TaNbC2 [R-3m, No. 166], (0001)-plane biaxial strain: +2.25% by DFT (PBEsol) => theoretical band-gap energy 0.0 eV
Li2MnP2O8 [C2/c] by PBE+U => E_form -2.5 eV/atom